- Fe1 O1 Pd1 Se1 in Pm: DFT (LDA) average nearest-neighbor distance at the 3-coordinate Fe site 1.938 angstrom